Formula  Symmetry  Functional  Remark  Enthalpy of mixing ΔH_mix from the Cm end members In2GaAlAs4 and In2GaAlP4 [meV atom⁻¹]
ordered In0.5Ga0.25Al0.25As0.5P0.5  Cm, no. 8  r2SCAN+D3(BJ)  doubtful: it includes the strain energy of another functional's geometry  3.967